We ran r²SCAN on neutral interstitial Hf (Hf_i) in ordered Hf0.5Ti0.5Br3 (space group No. 162) (pure-element reservoirs, 24-atom supercell) (remark: doubtful: it includes the strain energy of another functional's geometry) and found that its E_f is 1.6 eV.

We ran vdW-DF2 on a neutral missing Ti atom (V_Ti) in Hf2 Si2 Ti1 (space group No. 127) (pure-element reservoirs, 30-atom supercell) (remark: doubtful: it includes the strain energy of another functional's geometry) and found that its E_f is 2.2 eV.

We ran PBEsol on neutral antisite As on the Ga sublattice (As_Ga) in ordered In0.25Ga0.5Al0.25As (space group No. 12) (pure-element reservoirs, 32-atom supercell) and found that its E_f is 0.4 eV.

We ran HSE06 on a neutral missing Sc atom (V_Sc) (16-fold site) in Ni7 P4 Sc3 (space group No. 12) (pure-element reservoirs, 28-atom supercell) (remark: doubtful: it includes the strain energy of another functional's geometry) and found that its E_f is 4.3 eV.

We ran mBEEF on neutral antisite Ba on the Cd sublattice (Ba_Cd) in Ba2 Cd1 H6 (space group No. 139) (pure-element reservoirs, 36-atom supercell) (remark: doubtful: it includes the strain energy of another functional's geometry) and found that its E_f is 1.1 eV.

We ran SevenNet-0 (machine-learned potential) on a neutral missing Zr atom (V_Zr) in C4 Nb3 Zr1 (space group No. 166) (pure-element reservoirs, 32-atom supercell) and found that its E_f is 5.4 eV.

When neutral antisite Mg on the Nb sublattice (Mg_Nb) (6-fold site) in Mg2 Nb2 O7 (space group No. 2) (pure-element reservoirs, 44-atom supercell) is calculated with MACE-MPA-0 (machine-learned potential), the E_f is 6.0 eV.

When a neutral missing As atom (V_As) (next to 3 Ir and 6 Zr) in As1 Ir1 Zr1 (space group No. 157) (pure-element reservoirs, 27-atom supercell) is calculated with MACE-MPA-0 (machine-learned potential), the E_f is 2.2 eV.

We ran r2SCAN+rVV10 on a neutral Se vacancy (site 1 of 6) in WMo3S2Se6 (space group Pm) (24-atom cell, from the pure elements) and found that its E_f is 3.1 eV.

When a neutral Zr-on-Pd antisite in ZrPdIn2 (space group P4/mmm) (32-atom cell, from the pure elements) is calculated with PET-OMat-S (machine-learned potential), the E_f is 1.3 eV.

We ran r2SCAN+D3(BJ)-ATM on a neutral missing S atom (V_S) (site 3 of 5) in a sheet of Hf2 S5 Se1 Ti1 (pure-element reservoirs, 27-atom supercell) (remark: doubtful) and found that its E_f is 3.2 eV.

We ran r2SCAN+rVV10 on a neutral As vacancy (site 1 of 3) in Ga5AlAs6 (space group P31m) (36-atom cell, from the pure elements) (remark: doubtful: it includes the strain energy of another functional's geometry) and found that its E_f is 3.9 eV.